DFT results

With harmonic transition-state theory on RPBE//rev-vdW-DF2, we obtain for the elementary step AlH(CH3)2* → AlH(CH3)* + CH3* on IrAl(110) (Al/Ir termination) precovered with 9.8 F per nm² (1.02 nm² cell) (remark: the surface itself rearranges; the layer rearranges into a higher form than its reference, and a lower one may exist; an adsorbed state may be short-lived; it may split as it lands; the layer has a lower arrangement that the search missed; the saddle has no imaginary mode on a rigid slab; the search may have missed a lower arrangement of the layer; may include a further rebuilding of the surface) a log10 of the forward rate constant in s⁻¹ (200 °C) of 9.1, a log10 of the forward rate constant in s⁻¹ (300 °C) of 9.7 and a log10 of the forward rate constant in s⁻¹ (400 °C) of 10.1.